Simulation summary

formula  space group  case  theory  result
cubic Ga8SbAs7  No. 216  Cl_i  the study of a defect (r2SCAN, against HSE06's band edges)  E_f(defect) at EF = (EV + EC)/2 for the most favorable chemical potentials 3.23 eV; ΔEf of the interstitial (EF at mid-gap, μ of the pure element) 1.63 eV
tetragonal TaW7(113) surface  No. 123  -  DFT (r2SCAN)  surface energy σ 3.82 J/m²